- Ag4MnSe4 [I-42m]: r²SCAN average Bader volume per Ag atom 20.5 Å3, average Bader volume per Mn atom 12.0 Å3, average Bader volume per Se atom 27.1 Å3
- Ni15AlSn4 [P4/mmm]: r²SCAN average Bader volume per Ni atom 12.1 Å3, average Bader volume per Al atom 5.3 Å3, average Bader volume per Sn atom 14.7 Å3
- BaLa2Ni [R3m]: r²SCAN average Bader volume per Ba atom 49.6 Å3, average Bader volume per La atom 38.0 Å3, average Bader volume per Ni atom 29.5 Å3
- Ca2Ni4SnSi [P-3m1]: r²SCAN average Bader volume per Ca atom 14.6 Å3, average Bader volume per Ni atom 17.8 Å3, average Bader volume per Sn atom 24.2 Å3, average Bader volume per Si atom 21.8 Å3
- Cs2PaOBr5 [I4mm]: r2SCAN+rVV10 average Bader volume per Cs atom 39.5 Å3, average Bader volume per Pa atom 18.7 Å3, average Bader volume per O atom 23.4 Å3, average Bader volume per Br atom 39.5 Å3
- Ag5IO6 [R-3c]: r²SCAN average Bader volume per Ag atom 17.2 Å3, average Bader volume per I atom 8.8 Å3, average Bader volume per O atom 11.5 Å3
- Hf2NbFe5B2 [P4/mbm]: r²SCAN average Bader volume per Hf atom 12.2 Å3, average Bader volume per Nb atom 13.5 Å3, average Bader volume per Fe atom 12.5 Å3, average Bader volume per B atom 8.8 Å3
- KAg3S2 [Fd-3m]: r²SCAN average Bader volume per K atom 19.9 Å3, average Bader volume per Ag atom 21.5 Å3, average Bader volume per S atom 28.1 Å3
- Hg3O(AsO4) [P21/c]: r²SCAN average Bader volume per Hg atom 21.8 Å3, average Bader volume per As atom 7.7 Å3, average Bader volume per O atom 14.0 Å3
- Sr5Ca3 [Cmmm]: r²SCAN average Bader volume per Sr atom 40.8 Å3, average Bader volume per Ca atom 68.9 Å3
- Cs3YTh2Se6 [C2/m]: r2SCAN+rVV10 average Bader volume per Cs atom 36.9 Å3, average Bader volume per Y atom 16.2 Å3, average Bader volume per Th atom 23.6 Å3, average Bader volume per Se atom 36.5 Å3
- C10H12O3 [P-1]: r2SCAN+rVV10 average Bader volume per C atom 9.3 Å3, average Bader volume per H atom 6.2 Å3, average Bader volume per O atom 15.6 Å3
- La2MgN2I2 [I4/mmm]: r2SCAN+rVV10 average Bader volume per La atom 20.9 Å3, average Bader volume per Mg atom 5.1 Å3, average Bader volume per N atom 15.9 Å3, average Bader volume per I atom 44.8 Å3
- iron oxychloride [Pmmn]: r2SCAN+U+rVV10 average Bader volume per Fe atom 8.3 Å3, average Bader volume per O atom 12.4 Å3, average Bader volume per Cl atom 28.5 Å3
- Cs2NaCmI6 [Fm-3m]: r2SCAN+rVV10 average Bader volume per Cs atom 45.1 Å3, average Bader volume per Na atom 9.3 Å3, mean Bader volume per curium atom 20.9 Å3, average Bader volume per I atom 55.1 Å3
- Ba2SrPd [Immm]: r2SCAN+rVV10 average Bader volume per Ba atom 45.7 Å3, average Bader volume per Sr atom 49.5 Å3, average Bader volume per Pd atom 48.9 Å3
- Ti4P3 [I-43d]: r²SCAN average Bader volume per Ti atom 10.1 Å3, average Bader volume per P atom 20.4 Å3
- CaNi2(VO)2(PO4)4 [Pmc21]: r2SCAN+U average Bader volume per Ca atom 12.9 Å3, average Bader volume per Ni atom 8.8 Å3, average Bader volume per V atom 6.3 Å3, average Bader volume per P atom 2.8 Å3, average Bader volume per O atom 15.3 Å3
- Hf7SiO16 [P1]: r²SCAN average Bader volume per Hf atom 9.9 Å3, average Bader volume per Si atom 2.9 Å3, average Bader volume per O atom 12.3 Å3
- SrZn2Sn2 [P4/nmm]: r²SCAN average Bader volume per Sr atom 20.7 Å3, average Bader volume per Zn atom 19.6 Å3, average Bader volume per Sn atom 31.0 Å3
- SrGaWO5 [C2/c]: r2SCAN+U average Bader volume per Sr atom 17.0 Å3, average Bader volume per Ga atom 9.0 Å3, average Bader volume per W atom 9.6 Å3, average Bader volume per O atom 14.6 Å3
- Y3InGa3 [C2/m]: r²SCAN average Bader volume per Y atom 18.2 Å3, average Bader volume per In atom 26.5 Å3, average Bader volume per Ga atom 27.5 Å3
- La8SnBi3Te4 [R-3m]: r2SCAN+rVV10 average Bader volume per La atom 25.0 Å3, average Bader volume per Sn atom 45.2 Å3, average Bader volume per Bi atom 46.0 Å3, average Bader volume per Te atom 44.3 Å3
- HgCrTeO6 [C2/c]: r²SCAN average Bader volume per Hg atom 19.7 Å3, average Bader volume per Cr atom 6.9 Å3, average Bader volume per Te atom 8.7 Å3, average Bader volume per O atom 13.6 Å3
- CeTe4Br6 [C2/m]: r2SCAN+rVV10 average Bader volume per Ce atom 18.7 Å3, average Bader volume per Te atom 36.5 Å3, average Bader volume per Br atom 38.9 Å3
- Hf2Fe3Ru [P63/mmc]: r²SCAN average Bader volume per Hf atom 14.1 Å3, average Bader volume per Fe atom 13.9 Å3, average Bader volume per Ru atom 19.7 Å3
- TaIrAl [I4mm]: r²SCAN average Bader volume per Ta atom 16.3 Å3, average Bader volume per Ir atom 21.7 Å3, average Bader volume per Al atom 7.6 Å3
- C14H14N8NiO2 [P21/c]: r2SCAN+rVV10 average Bader volume per Ni atom 8.9 Å3, average Bader volume per C atom 9.7 Å3, average Bader volume per O atom 18.3 Å3, average Bader volume per N atom 12.6 Å3, average Bader volume per H atom 5.9 Å3
- K4V2O7 [C2/m]: r²SCAN average Bader volume per K atom 19.9 Å3, average Bader volume per V atom 7.7 Å3, average Bader volume per O atom 18.7 Å3
- KNa2AcBr6 [R3]: r2SCAN+rVV10 average Bader volume per K atom 22.1 Å3, average Bader volume per Na atom 9.6 Å3, average Bader volume per Ac atom 26.3 Å3, average Bader volume per Br atom 44.6 Å3
- CeMn2I8 [C2/m]: r2SCAN+U+rVV10 average Bader volume per Ce atom 20.4 Å3, average Bader volume per Mn atom 16.1 Å3, average Bader volume per I atom 52.6 Å3
- CsK5F6 [C2/m]: r²SCAN average Bader volume per Cs atom 33.7 Å3, average Bader volume per K atom 19.9 Å3, average Bader volume per F atom 18.3 Å3